Computed values

NiSn [P6_3/mmc, hexagonal], [0001] axis strained uniaxially by +0.75% by DFT (PBEsol) => lowest optical phonon at the zone centre (negative if imaginary) 137.9 cm⁻¹